{"compound": "hexagonal InNi3", "method": "BLYP", "remark": "doubtful: the average over energy may be far from the value at the Fermi level itself, and can even change the other way", "spin polarization near the Fermi level [%]": -19.57}
{"compound": "ZrSiP2", "space_group": "Pm", "method": "PET-OMat-S (machine-learned potential)", "VRH shear modulus G [GPa]": 70.69, "E_VRH [GPa]": 173.8, "ν_VRH": 0.229}
{"compound": "Ag2NiCr2Se6", "space_group": "C2/m", "system": "neutral Ag-on-Cr antisite, 33-atom cell", "method": "DFT-r2SCAN", "mean radial shift ⟨Δr⟩ of the defect's first neighbours (negative if inward) [Å]": 0.123, "max. displacement of host atoms [Å]": 0.226}
{"compound": "Sn2TiS2Se4", "space_group": "C2/m", "system": "2D form, 2 ML", "method": "HSE06+D3", "ionization energy [eV]": 6.19}
{"compound": "Be2SrN2", "space_group": "I4/mcm", "system": "(100) surface, t_film = 8.4 Å", "method": "DFT-HSE06", "nearest-neighbor distance averaged over all atoms [Å]": 1.761, "z_max − z_min of the slab's atomic positions [Å]": 7.201, "minimum distance between any two atoms [Å]": 1.499}
{"compound": "Zn2NiSc3", "space_group": "P4/mmm", "system": "(110) surface, t_film = 6.8 Å", "method": "SevenNet-l3i5 (machine-learned potential)", "surface energy γ [J/m2]": 0.91}
{"compound": "Bi2Si3O9", "space_group": "P63/m", "system": "Au substituting for Si, 1 in 6", "method": "DFT-r2SCAN", "total spin magnetic moment of the cell [μ_B]": 1, "maximum site-projected spin moment [μ_B]": 0.294}
{"compound": "ordered Mg0.375Cd0.125Zn0.5O", "space_group": "P3m1", "system": "neutral vacant oxygen site (Va_O) (site 6 of 8), 48-atom supercell, referenced to the pure elements", "method": "DFT-HSE06", "remark": "doubtful: it includes the strain energy of another functional's geometry", "energy of formation [eV]": 4.86}
{"compound": "sudovikovite (platinum(IV) selenide)", "system": "magnesium at the platinum position (Mg_Pt), substitution level 1/9", "method": "rVV10", "average DOS within approximately ±0.4 eV of the Fermi level [states/eV per atom]": 0.333}
{"compound": "AlPdFeHf", "space_group": "I-4m2", "system": "nickel at the aluminum position (Ni_Al), substitution level 1/8", "method": "DFT-r2SCAN", "average DOS within approximately ±0.4 eV of the Fermi level [states/eV per atom]": 0.661, "total spin magnetic moment of the cell [μ_B]": 0.001, "maximum site-projected spin moment [μ_B]": 2.261}
{"compound": "InAlSe2", "space_group": "R3m", "system": "(11-20) surface, 5.6 Å film", "method": "DFT-HSE06", "calculated energy band gap [eV]": 1.48}
{"compound": "ordered YIn0.2Al0.8", "space_group": "P4/mmm", "system": "neutral vacant yttrium site (Va_Y) (site 1 of 3), 40-atom supercell, referenced to the pure elements", "method": "MS0", "remark": "doubtful: it includes the strain energy of another functional's geometry", "energy of formation [eV]": 1.54}